Computed values

When a neutral indium vacancy (site 1 of 2) in In2YCsCl6 in R3 (30-atom supercell, elemental reference states) is calculated with DFT (PBEsol), the formation energy E_f is 0.88 eV.
When a neutral Ti vacancy in Ti2Ta5 in I4/mmm (35-atom cell) is calculated with r2SCAN+D3(BJ), the density of states within about 0.4 eV of the Fermi energy is 1.169 states/eV per atom.
When V2PbSrBaO8 in R3m is calculated with GAM, the formation energy from the elements is -2.25 eV/atom.
We ran r2SCAN+rVV10 on Ag2NaCl3 in I4/mmm and found that its calculated minimum direct band gap is 3.241 eV.